Computed values

When a C atom (bonded to H, O and 2 C; one of 4 alike) of intact adsorbed Zr(OiPr)4 on (101) surface of α-cristobalite SiO₂ with a single-silanol density of 4.9 nm⁻² (adsorption density 0.61 nm⁻²) is calculated with PBEsol ΔSCF on r²SCAN+rVV10 geometries (remark: not checked against measurements; at best metastable, as a reacted form is lower), the core-level C 1s binding-energy shift (relative to C bonded to H, O and 2 C in gaseous Zr(OiPr)4) is -0.39 eV. When a C atom (bonded to 3 H and C; one of 2 alike) of intact adsorbed acetylacetone (enol) on bare monoclinic HfO2(-111) (coverage 0.76 per nm²) is calculated with PBEsol ΔSCF on r²SCAN+rVV10 geometries (remark: not checked against measurements; at best metastable, as a reacted form is lower), the core-level C 1s binding-energy shift (relative to C bonded to 3 H and C in gaseous Hacac, a mean over 2 such atoms) is -1.08 eV. We ran PBEsol ΔSCF on r²SCAN+rVV10 geometries on a C atom (bonded to H, 2 C and Mg; C-C 1.40 to 1.43 Å, C-Mg 2.42 Å) of intact adsorbed MgCp2 on amorphous Al2O3 with 7.2 F per nm² (coverage 0.90 per nm²) (remark: not checked against measurements; one small patch, and a learned potential made the glass; the surface is metastable, as it has a lower form; partly dissociated, with a bond stretched by over 18%; a bond of the surface opens) and found that its core-level C 1s binding-energy shift (relative to C bonded to H, 2 C and Mg in gaseous MgCp2) is 0.76 eV.